First-principles data

Task: estimate the r²SCAN result for Ce$_{2}$Tc$_{2}$Ge$_{2}$C (space group C2/m, monoclinic).
Answer: germanium 4s band centre (filled states only, Fermi level at zero) -8.86 eV, electron occupation of the 4p subshell per germanium atom 2.8, germanium 4p band centre (filled states only, Fermi level at zero) -2.84 eV, electron occupation of the 2p subshell per carbon atom 3.0 and carbon 2p band centre (filled states only, Fermi level at zero) -3.79 eV

Task: estimate the r²SCAN result for ZnGaCr$_{4}$Se$_{8}$ (space group F$\bar{4}$3m, cubic).
Answer: chromium 3d band centre (filled states only, Fermi level at zero) -2.99 eV, electron occupation of the 4p subshell per selenium atom 4.7 and selenium 4p band centre (filled states only, Fermi level at zero) -3.91 eV

Task: estimate the r²SCAN+rVV10 result for BaYPdSe$_{3}$ (space group P2$_{1}$/m, monoclinic).
Answer: selenium 4p band centre (filled states only, Fermi level at zero) -2.82 eV

Task: estimate the r²SCAN+rVV10 result for AuIn$_{4}$S$_{3}$ (space group Pmmn, orthorhombic).
Answer: sulfur 3p band centre (filled states only, Fermi level at zero) -3.85 eV

Q: What does r²SCAN+rVV10 give for orthorhombic Ba2YbInSe5 (space group Cmc2_1)?
A: The indium 5s band centre (filled states only, Fermi level at zero) is -5.92 eV, the electron occupation of the 5p subshell per indium atom is 1.6, the electron occupation of the 4p subshell per selenium atom is 4.9 and the selenium 4p band centre (filled states only, Fermi level at zero) is -1.60 eV.

Q: What does r²SCAN give for Hf3ZrAs2P2 (space group P3m1)?
A: The arsenic 4p band centre (filled states only, Fermi level at zero) is -3.56 eV, the electron occupation of the 3p subshell per phosphorus atom is 3.7 and the phosphorus 3p band centre (filled states only, Fermi level at zero) is -4.53 eV.

Q: What does r²SCAN give for monoclinic Y4RhSeS2 (space group P2/m)?
A: The sulfur 3p band centre (filled states only, Fermi level at zero) is -5.04 eV.

Task: estimate the r²SCAN result for MnAmSe$_{3}$ (space group Cmcm, orthorhombic).
Answer: selenium 4p band centre (filled states only, Fermi level at zero) -2.82 eV

Q: What does r²SCAN give for Cu$_{3}$TeS$_{4}$ (space group Pmn2$_{1}$, orthorhombic)?
A: The sulfur 3p band centre (filled states only, Fermi level at zero) is -3.90 eV.

Task: estimate the r²SCAN+rVV10 result for RbNiPu$_{2}$Se$_{4}$ (space group Cmcm, orthorhombic).
Answer: plutonium 5f band centre (filled states only, Fermi level at zero) -0.98 eV, electron occupation of the 4p subshell per selenium atom 4.6 and selenium 4p band centre (filled states only, Fermi level at zero) -3.35 eV

Q: What does r²SCAN+rVV10 give for CsPuCl$_{14}$ (space group C2, monoclinic)?
A: The chlorine 3p band centre (filled states only, Fermi level at zero) is -1.97 eV.

Q: What does r²SCAN give for BaCeCuS4 (space group P21/m)?
A: The copper 3d band centre (filled states only, Fermi level at zero) is -2.79 eV, the electron occupation of the 3p subshell per sulfur atom is 4.7 and the sulfur 3p band centre (filled states only, Fermi level at zero) is -2.95 eV.

Q: What does r²SCAN+rVV10 give for AgGeTe$_{4}$ (space group P2$_{1}$/m, monoclinic)?
A: The tellurium 5s band centre (filled states only, Fermi level at zero) is -11.26 eV, the electron occupation of the 5p subshell per tellurium atom is 4.1 and the tellurium 5p band centre (filled states only, Fermi level at zero) is -2.90 eV.

Task: estimate the r²SCAN+rVV10 result for La2GeSe (space group C2/c).
Answer: germanium 4p band centre (filled states only, Fermi level at zero) -0.92 eV, electron occupation of the 4p subshell per selenium atom 4.6 and selenium 4p band centre (filled states only, Fermi level at zero) -3.50 eV

Task: estimate the r²SCAN+rVV10 result for In$_{5}$SnBi$_{2}$ (space group Pbam, orthorhombic).
Answer: tin 5p band centre (filled states only, Fermi level at zero) -3.12 eV, electron occupation of the 6s subshell per bismuth atom 1.8, bismuth 6s band centre (filled states only, Fermi level at zero) -10.66 eV, electron occupation of the 6p subshell per bismuth atom 3.0 and bismuth 6p band centre (filled states only, Fermi level at zero) -2.88 eV

Task: estimate the r²SCAN+rVV10 result for La3Sb2S (space group Immm).
Answer: antimony 5p band centre (filled states only, Fermi level at zero) -2.36 eV, electron occupation of the 3p subshell per sulfur atom 4.6 and sulfur 3p band centre (filled states only, Fermi level at zero) -4.27 eV

Task: estimate the r²SCAN result for Y8As4PSe3 (space group R-3m).
Answer: phosphorus 3p band centre (filled states only, Fermi level at zero) -3.24 eV, electron occupation of the 4p subshell per selenium atom 4.7 and selenium 4p band centre (filled states only, Fermi level at zero) -4.88 eV

Q: What does r²SCAN+U+rVV10 give for TlCrBr3 (space group Pm-3m)?
A: The bromine 4p band centre (filled states only, Fermi level at zero) is -3.56 eV.

Task: estimate the r²SCAN result for ThMo$_{2}$Si$_{2}$C (space group P4/mmm, tetragonal).
Answer: silicon 3p band centre (filled states only, Fermi level at zero) -3.73 eV, electron occupation of the 2p subshell per carbon atom 3.1 and carbon 2p band centre (filled states only, Fermi level at zero) -4.39 eV

Task: estimate the r²SCAN+rVV10 result for Ag2PbIrCl8 (space group P2/m).
Answer: iridium 5d band centre (filled states only, Fermi level at zero) -2.88 eV, electron occupation of the 3p subshell per chlorine atom 5.4 and chlorine 3p band centre (filled states only, Fermi level at zero) -3.09 eV

Task: estimate the r²SCAN result for Lu$_{2}$CTe (space group P6$_{3}$/mmc, hexagonal).
Answer: tellurium 5s band centre (filled states only, Fermi level at zero) -11.78 eV, electron occupation of the 5p subshell per tellurium atom 4.5 and tellurium 5p band centre (filled states only, Fermi level at zero) -3.34 eV

Q: What does r²SCAN+rVV10 give for BaAm2S4 (space group Pnma)?
A: The sulfur 3p band centre (filled states only, Fermi level at zero) is -2.59 eV.

Task: estimate the r²SCAN+rVV10 result for La$_{6}$CP$_{2}$Se$_{3}$ (space group C2/m, monoclinic).
Answer: phosphorus 3p band centre (filled states only, Fermi level at zero) -2.49 eV, electron occupation of the 4p subshell per selenium atom 4.5 and selenium 4p band centre (filled states only, Fermi level at zero) -3.87 eV

Q: What does r²SCAN+rVV10 give for La$_{4}$GeP$_{2}$ (space group Cmcm, orthorhombic)?
A: The germanium 4p band centre (filled states only, Fermi level at zero) is -1.35 eV, the electron occupation of the 3p subshell per phosphorus atom is 3.7 and the phosphorus 3p band centre (filled states only, Fermi level at zero) is -2.58 eV.

Task: estimate the r²SCAN+rVV10 result for La$_{6}$As$_{2}$P$_{3}$Te (space group C2/m, monoclinic).
Answer: arsenic 4p band centre (filled states only, Fermi level at zero) -2.07 eV, electron occupation of the 3p subshell per phosphorus atom 3.8, phosphorus 3p band centre (filled states only, Fermi level at zero) -2.31 eV, electron occupation of the 5s subshell per tellurium atom 1.6, tellurium 5s band centre (filled states only, Fermi level at zero) -11.74 eV and electron occupation of the 5p subshell per tellurium atom 4.4

Q: What does r²SCAN+rVV10 give for AgInTiTe$_{3}$ (space group P2$_{1}$/m, monoclinic)?
A: The titanium 3d band centre (filled states only, Fermi level at zero) is -2.48 eV, the electron occupation of the 5s subshell per tellurium atom is 1.8, the tellurium 5s band centre (filled states only, Fermi level at zero) is -11.71 eV, the electron occupation of the 5p subshell per tellurium atom is 4.4 and the tellurium 5p band centre (filled states only, Fermi level at zero) is -3.21 eV.

Q: What does r²SCAN give for Cu$_{3}$AmTe$_{3}$ (space group R$\bar{3}$, rhombohedral)?
A: The tellurium 5s band centre (filled states only, Fermi level at zero) is -11.58 eV, the electron occupation of the 5p subshell per tellurium atom is 4.6 and the tellurium 5p band centre (filled states only, Fermi level at zero) is -3.20 eV.

Task: estimate the r²SCAN result for Y$_{8}$NiSe$_{4}$S$_{3}$ (space group R$\bar{3}$m, rhombohedral).
Answer: sulfur 3p band centre (filled states only, Fermi level at zero) -5.39 eV

Q: What does r²SCAN give for LaMn$_{2}$SiC (space group Cmcm, orthorhombic)?
A: The silicon 3p band centre (filled states only, Fermi level at zero) is -2.98 eV, the electron occupation of the 2p subshell per carbon atom is 3.3 and the carbon 2p band centre (filled states only, Fermi level at zero) is -3.14 eV.

Q: What does r²SCAN+rVV10 give for BiCu$_{2}$Se$_{3}$ (space group Cc, monoclinic)?
A: The selenium 4p band centre (filled states only, Fermi level at zero) is -3.29 eV.

Task: estimate the r²SCAN+rVV10 result for CuInCr$_{4}$Te$_{8}$ (space group F$\bar{4}$3m, cubic).
Answer: chromium 3d band centre (filled states only, Fermi level at zero) -2.46 eV, electron occupation of the 5s subshell per tellurium atom 1.8, tellurium 5s band centre (filled states only, Fermi level at zero) -11.49 eV, electron occupation of the 5p subshell per tellurium atom 4.5 and tellurium 5p band centre (filled states only, Fermi level at zero) -3.10 eV

Q: What does r²SCAN+rVV10 give for Ba2GaBi3 (space group Pmm2)?
A: The bismuth 6s band centre (filled states only, Fermi level at zero) is -10.80 eV, the electron occupation of the 6p subshell per bismuth atom is 3.8 and the bismuth 6p band centre (filled states only, Fermi level at zero) is -2.32 eV.